DFT results

1. δ-Ni$_{2}$Al$_{3}$: DFT-HSE06 lowest zone-center optical phonon frequency (negative if imaginary) 205.2 cm-1
2. InYSc$_{6}$O$_{12}$ (R$\bar{3}$, #148), on the lattice of Sc6YGaO12: MACE-MPA-0 (machine-learned potential) lowest zone-center optical phonon frequency (negative if imaginary) 105.5 cm-1
3. ScZnNiIn (F-43m): optPBE-vdW lowest zone-center optical phonon frequency (negative if imaginary) 103.7 cm-1
4. InCuAg (I4mm, #107), -3% biaxial strain in the (100) plane: DFT-PBEsol lowest zone-center optical phonon frequency (negative if imaginary) 110.2 cm-1
5. antifluorite dimagnesium carbide: SevenNet-0+D3(BJ) (machine-learned potential) lowest zone-center optical phonon frequency (negative if imaginary) 353.9 cm-1
6. Al$_{3}$CoRu$_{2}$ (P4/mmm, #123): SevenNet-l3i5 (machine-learned potential) lowest zone-center optical phonon frequency (negative if imaginary) 102.8 cm-1
7. MgCd2ZnSe4 (P3m1): DFT-PBEsol lowest zone-center optical phonon frequency (negative if imaginary) 27.93 cm-1
8. Ti3Co2Cu (P4/mmm), +3% biaxial strain in the (001) plane: DFT-PBEsol lowest zone-center optical phonon frequency (negative if imaginary) 74.09 cm-1
9. Al5PBi2Sb2 (R3m): DFT (LDA) lowest zone-center optical phonon frequency (negative if imaginary) 30.20 cm-1
10. TlYSTe (R3m, #160): DFT-HSE06 lowest zone-center optical phonon frequency (negative if imaginary) 45.22 cm-1
11. WPb$_{2}$CaO$_{6}$ (C2/m, #12): PET-OMat-S (machine-learned potential) lowest zone-center optical phonon frequency (negative if imaginary) 15.82 cm-1
12. Bi2Se2Te (R3m): rev-vdW-DF2 lowest zone-center optical phonon frequency (negative if imaginary) 39.21 cm-1, directionally averaged lattice thermal conductivity κ$_{L}$ at 300 K 1.652 W/mK, κ$_{L}$ (⊥ c, 300 K) 2.073 W/mK, lattice contribution to the c-axis thermal conductivity at 300 K 0.810 W/mK, direction-averaged lattice contribution to the thermal conductivity at 300 K with every element isotopically pure 1.658 W/mK [measured: Bi2Se2Te (R-3m): thermal conductivity = 1.45 W/(m K) (n-type, conductivity 8.3e4 S/m), thermal conductivity = 1.45 W/(m K) (total, n-type)]